CoK4Mo4O15 in P-1, no. 2 was studied in r2SCAN+U, where its occupation n_3p per K atom equals 6.0, its VBM-referenced center of mass of the occupied K 3p partial DOS equals -11.41 eV, its occupation n_3d per Co atom equals 7.1, its VBM-referenced center of mass of the occupied Co 3d partial DOS equals -2.30 eV, its occupation n_4d per Mo atom equals 3.4 and its VBM-referenced center of mass of the occupied Mo 4d partial DOS equals -4.13 eV.
K3Pm2TbTe6 in C2/m, no. 12 was studied in r2SCAN+rVV10 shifted to the HSE06 gap, where its refractive index along c* at a wavelength of 589 nm equals 2.60, its RI at 589 nm (along b) equals 2.94 and its refractive index along the a axis at 589 nm equals 2.95.